First-principles data

Compound, Symmetry, Case, Functional, "Mean CLTE, 300 K to 1200 K (MD, DFT-corrected potential) [ppm/K]"
GeNbSb, No. 129, temperature: 1200, "PET-MAD corrected by r²SCAN, by classical dynamics", 10.6